Computed values

1. Na₂RbSbO₄ [I4̄2m, No. 121]: DFT-r2SCAN theoretical minimum direct energy gap 3.43 eV, theoretical electronic band gap Eg with SOC included 3.35 eV